DFT results

[DFT-PBEsol] antiphase boundary on (0 0 1) with displacement vector 1/2[1 -1 0] in L12 Al3Li (remark: not checked against measurements): APB energy = 0.085 J/m²
[DFT-r2SCAN] planar defect with a translation vector near [0.57 -0.57 0.57] derived from the (1 2 1) anti-phase boundary of shift 1/2[1 -1 1] in ScAl with the CsCl structure (remark: not checked against measurements; it slid to another displacement vector as it relaxed): APB energy = 0.472 J/m²
[DFT-r2SCAN] antiphase boundary on (0 0 1) with displacement vector 1/2[1 0 0] in fluorite PtAl2 (remark: not checked against measurements): APB energy = 0.486 J/m²
[RPBE] planar defect with a translation vector near [0.61 -0.59 0.55] derived from the (2 3 1) anti-phase boundary of shift 1/2[1 -1 1] in RuAl with the CsCl structure (remark: not checked against measurements; it slid to another displacement vector as it relaxed): APB energy = 0.789 J/m²
[DFT-r2SCAN] planar defect with a translation vector near [0.65 -0.65 0.5] derived from the (1 1 0) anti-phase boundary of shift 1/2[1 -1 1] in OsAl with the CsCl structure (remark: not checked against measurements; it slid to another displacement vector as it relaxed): APB energy = 0.316 J/m²
[RPBE] Al-rich antiphase boundary on (1 0 0) with displacement vector 1/2[1 -1 0] in L12 Al3Sc (remark: not checked against measurements): antiphase boundary energy at the chemical potential of elemental Al = 0.312 J/m²
[RPBE] the a fault with a vector of about [0.7 -0.7 0.5], which began as the antiphase boundary on (1 1 0) with displacement vector 1/2[1 -1 1] in CsCl-type RhAl (remark: not checked against measurements; it slid to another displacement vector as it relaxed): APB energy = 0.598 J/m²
[DFT-r2SCAN] the Al-rich antiphase boundary on (1 0 0) with displacement vector 1/2[1 -1 0] in L12 Al3Lu (remark: not checked against measurements): antiphase boundary energy at the chemical potential of elemental Al = 0.401 J/m²
[RPBE] planar defect with a translation vector near [0.34 -0.32 0.29] derived from the (1 2 1) anti-phase boundary of shift 1/2[1 -1 1] in IrAl with the CsCl structure (remark: not checked against measurements; it slid to another displacement vector as it relaxed): APB energy = 0.922 J/m²
[DFT-r2SCAN] (1 0 0) antiphase boundary with Al excess and displacement vector 1/2[1 -1 1] in CsCl-structured NiAl (remark: not checked against measurements): antiphase boundary energy at the chemical potential of elemental Al = 0.200 J/m²